crystal, case, functional, remark, mean length of the stretching bonds [Å]
α-cristobalite SiO2(101) with 4.9 single silanols per nm², "band of the Si-O stretch of OH bonded to Si (mixed with the motion of the slab's own bonds; bend of OH bonded to Si; the higher in wavenumber of 2 such; 2 modes per cell) at the reacting site after the step O-MoCl4* + N2H4 → O-MoCl3(NHNH2)* + HCl (earlier: MoCl5 binds at O-H and loses Cl as HCl), 1.6 nm² cell", PBEsol, the product may have lower forms, 1.626